{"formula": "the reaction Ru(chd)(CO)3* → Ru(chd)(CO)2* + CO* on Al-terminated RuAl(100) precovered with 16.1 H per nm²", "case": "1.61 nm² cell, chd: 1,3-cyclohexadiene", "xc": "harmonic transition-state theory on RPBE//rev-vdW-DF2", "remark": "the saddle has no imaginary mode on a rigid slab; the saddle is mainly another motion than the bond's breaking; may be too fast, as any rise to the separated fragments isn't counted", "log10(kf/s⁻¹) at 200 °C": 3.5, "log10(kf/s⁻¹) at 300 °C": 4.9, "log10(kf/s⁻¹) at 400 °C": 5.8, "decadic logarithm of the reactive sticking coefficient at 300 °C in the absence of blocking by the layer": -15.9}
{"formula": "reaction TaCp2(NH)* → TaCp2N* + H* on N-terminated ε-TaN(10-11)", "xc": "harmonic transition-state theory on rev-vdW-DF2", "remark": "this method missed its lab check on barriers", "log10(kf/s⁻¹) at 200 °C": -0.4, "log10(kf/s⁻¹) at 300 °C": 2.0, "log10(kf/s⁻¹) at 400 °C": 3.7}
{"formula": "reaction Rh(C2H4)2(Cp)* + O* → Rh(C2H4)2* + cyclo[CH(O)CHCHCHCH]* on Rh(111) precovered with 10.2 O per nm²", "case": "1.57 nm² surface supercell", "xc": "harmonic transition-state theory on r²SCAN+rVV10//rev-vdW-DF2", "remark": "the same calculation in rev-vdW-DF2 missed its lab check on clean surfaces' barriers; includes a transfer of charge that depends on the cell, and is probably overstated; the energy of spin polarization is rev-vdW-DF2's; only an estimate, as no saddle converged; the slab's lower magnetic state isn't used; may be too fast, as any rise to the separated fragments isn't counted", "log10 of the forward rate constant in s⁻¹ at 200 °C, per site at unit coverages": -1.9, "log10 of the forward rate constant in s⁻¹ at 300 °C, per site at unit coverages": 0.9, "log10 of the forward rate constant in s⁻¹ at 400 °C, per site at unit coverages": 2.8}
{"formula": "the reaction Ru(C2H5)Cp(CO)2* → RuCp(CO)2* + C2H5* on Ru(0001) precovered with 7.5 NH per nm²", "case": "1.59 nm² cell", "xc": "harmonic transition-state theory on r²SCAN+rVV10//rev-vdW-DF2", "remark": "the same calculation in rev-vdW-DF2 missed its lab check on clean surfaces' barriers; the layer has a lower arrangement that the search missed; may be too fast, as any rise to the separated fragments isn't counted", "log10(kf/s⁻¹) at 200 °C": 2.4, "log10(kf/s⁻¹) at 300 °C": 4.3, "log10(kf/s⁻¹) at 400 °C": 5.6}
{"formula": "the reaction Ti(CH2)(CH3)Cp2* → Ti(CH3)Cp2* + CH2* on Si/Ti-terminated C54-TiSi2(131) (axes a < b < c)", "xc": "harmonic transition-state theory on rev-vdW-DF2", "remark": "this method missed its lab check on barriers; an adsorbate's ring lies on the surface, and has nearly left its metal; a lower path, on which other bonds change too, may exist", "log10(kf/s⁻¹) at 200 °C": 1.3, "log10(kf/s⁻¹) at 300 °C": 3.2, "log10(kf/s⁻¹) at 400 °C": 4.6, "log10 of the reverse rate constant in s⁻¹ at 300 °C, per site at unit coverages": -6.5}
{"formula": "splitting of surface-bound SiClF into surface-bound SiCl and one fluorine adatom on the molybdenum/silicon-terminated (110) face of tetragonal MoSi2", "xc": "harmonic transition-state theory on rev-vdW-DF2", "remark": "this method missed its lab check on barriers", "log10(kf/s⁻¹) at 200 °C": 3.5, "log10(kf/s⁻¹) at 300 °C": 5.1, "log10(kf/s⁻¹) at 400 °C": 6.3, "log10 of the reverse rate constant in s⁻¹ at 300 °C, per site at unit coverages": 7.5}
{"formula": "surface reaction SiH2I2* → SiHI2* + H* over PtSi(011), Si-terminated, axes b < a < c, with a preadsorbed Cl density of 6.3 per nm²", "case": "1.58 nm² surface supercell", "xc": "harmonic transition-state theory on rev-vdW-DF2", "remark": "this method missed its lab check on clean surfaces' barriers; the surface itself rearranges", "log10(kf/s⁻¹) at 200 °C": -0.8, "log10(kf/s⁻¹) at 300 °C": 1.4, "log10(kf/s⁻¹) at 400 °C": 2.9, "log10 of the reverse rate constant in s⁻¹ at 300 °C, per site at unit coverages": 4.4, "decadic logarithm of the reactive sticking coefficient at 300 °C in the absence of blocking by the layer": -13.2}
{"formula": "AlClI2_ads → AlI2_ads + Cl_ads on aluminum-terminated Ni2Al3(10-11)", "xc": "harmonic transition-state theory on RPBE//rev-vdW-DF2", "log10(kf/s⁻¹) at 200 °C": 8.6, "log10(kf/s⁻¹) at 300 °C": 9.3, "log10(kf/s⁻¹) at 400 °C": 9.8, "log10 of the reverse rate constant in s⁻¹ at 300 °C, per site at unit coverages": 8.8, "reactive sticking coefficient at 300 °C (log10)": 0.0}